Computed values

1. VCo<sub>2</sub>Ge (#225), at a pressure of 12 GPa: DFT-PBEsol electronic density of states near the Fermi level (within about 0.2 eV) 1.251 states/eV per atom, avg. Fermi velocity v<sub>F</sub> 1.687 10⁵ m/s, spin polarization near E<sub>F</sub> 6.35 %, largest single-site spin moment (m<sub>max</sub>) 0.896 μB
2. Nb<sub>4</sub>S<sub>3</sub>O<sub>5</sub>, 2D form: PET-OMat-S (machine-learned potential) (remark: without LO-TO splitting) highest phonon wavenumber at q = 0 (without LO–TO splitting) 635 cm⁻¹
3. Ba<sub>2</sub>PbTiO<sub>6</sub> (#123), at a pressure of 8 GPa: DFT-PBEsol atomic volume 13.5 Å3/atom
4. Ta (Im-3m): DFT-PBE bulk modulus 195 GPa [measured: bulk modulus 196 GPa (bcc, single crystal, 300 K, adiabatic)]
5. Al<sub>2</sub>NP (#156), at a pressure of 10 GPa: PET-OMat-S (machine-learned potential) (remark: without LO-TO splitting) highest phonon wavenumber at q = 0 (without LO–TO splitting) 699 cm⁻¹
6. NaCl-type aluminium antimonide: DFT (r2SCAN) electronic density of states near the Fermi level (within about 0.2 eV) 0.535 states/eV per atom, avg. Fermi velocity v<sub>F</sub> 8.766 10⁵ m/s
7. W<sub>3</sub>Mo (#12), R-3m site ordering: PW91 calculated band gap 0.00 eV
8. Hf2VS6 (C2/m): PBE+D3(BJ) electronic density of states near the Fermi level (within about 0.2 eV) 0.466 states/eV per atom, spin polarization near E<sub>F</sub> 93.96 %, largest single-site spin moment (m<sub>max</sub>) 0.995 μB